Calculations on Ga<sub>2</sub>HfSc<sub>2</sub> [P4/mbm] with r²SCAN yield a C11 of 177 GPa, a C12 of 50.1 GPa, a C13 of 74.4 GPa, a C33 of 109 GPa, a C44 of 77.9 GPa and a C66 of 63.0 GPa.
With r²SCAN+rVV10, we obtain for Ga<sub>3</sub>AsTe<sub>3</sub> [Cm] a C44 of 30.9 GPa, a C55 of 26.4 GPa, a C66 of 17.7 GPa, a C15 of -2.8 GPa, a C25 of 5.4 GPa and a C35 of -10.3 GPa.
With r²SCAN, we obtain for SnMnCuSe<sub>4</sub> [Imma] a C11 of 105 GPa, a C12 of 34.2 GPa, a C13 of 54.9 GPa, a C22 of 114 GPa, a C23 of 61.6 GPa and a C33 of 85.3 GPa.
With r²SCAN+U, we obtain for monoclinic Li<sub>2</sub>MnS<sub>2</sub>O<sub>8</sub> a C11 of 91.1 GPa, a C12 of 39.1 GPa, a C13 of 28.3 GPa, a C22 of 85.7 GPa, a C23 of 33.1 GPa and a C33 of 64.8 GPa.
Calculations on Ga<sub>3</sub>Co<sub>2</sub>Fe [P4/mmm] with r²SCAN yield a C11 of 269 GPa, a C12 of 98.9 GPa, a C13 of 118 GPa, a C33 of 197 GPa, a C44 of 90.3 GPa and a C66 of 106 GPa.
Calculations on TiLaO<sub>3</sub> [R-3c] with r²SCAN+U yield a C11 of 319 GPa, a C12 of 153 GPa, a C13 of 107 GPa, a C33 of 262 GPa, a C44 of 49.5 GPa and a C14 of 1.9 GPa.
With r²SCAN, we obtain for SnAg<sub>3</sub>Sr<sub>2</sub> [Cm] a C46 of 2.6 GPa.
Calculations on Pt8SiB2 [C2/m] with r²SCAN yield a C46 of -39.6 GPa.
Calculations on CrCuBaSe<sub>3</sub> [P2<sub>1</sub>/m] with r²SCAN yield a C11 of 62.3 GPa, a C12 of 34.2 GPa, a C13 of 39.8 GPa, a C22 of 118 GPa, a C23 of 27.8 GPa and a C33 of 103 GPa.
With r²SCAN, we obtain for La2Mg4NiCu [Amm2] a C44 of 25.6 GPa, a C55 of 32.0 GPa and a C66 of 48.8 GPa.
With r²SCAN, we obtain for Al<sub>2</sub>Zn<sub>3</sub>Se<sub>6</sub> [R3] a C11 of 78.0 GPa, a C12 of 30.2 GPa, a C13 of 23.7 GPa, a C33 of 107 GPa, a C44 of 23.3 GPa and a C14 of 0.1 GPa.
Calculations on C<sub>9</sub>H<sub>12</sub>BIO<sub>5</sub> [P-1] with r²SCAN+rVV10 yield a C11 of 29.3 GPa, a C12 of 8.8 GPa, a C13 of 9.8 GPa, a C22 of 24.0 GPa, a C23 of 14.8 GPa and a C33 of 30.0 GPa.